We ran r²SCAN+rVV10 with HSE06 band edges on the tetragonal Cr₅B₃ (001)/defect chalcopyrite ZnAl₂Se₄ (100) interface (remark: this method failed a lab check: a barrier's change between two metals on one substrate) and found that its n-type barrier height is 2.12 eV and its p-type barrier height is 1.11 eV. We ran r²SCAN+rVV10 on monoclinic Pb₂O₃ (101̄) deposited on cubic CaS (100) and found that its work of interfacial separation is 0.694 J/m2, its shortest interatomic distance across the interface is 2.27 angstrom and its interface dipole barrier is 0.434 eV. We ran r²SCAN+rVV10 on cubic Cu₃Au (100) deposited on tetragonal Zr₂Si (101) and found that its work of interfacial separation is 3.52 J/m2, its shortest interatomic distance across the interface is 2.31 angstrom and its contact potential difference Φ(Cu₃Au) − Φ(Zr₂Si) is 1.22 eV. When I4/mmm Y2BiO2(101) on Imm2 SrSi6N8(010) is calculated with r²SCAN+rVV10, the shortest interatomic distance across the interface is 1.67 angstrom and the interface dipole barrier is -2.77 eV.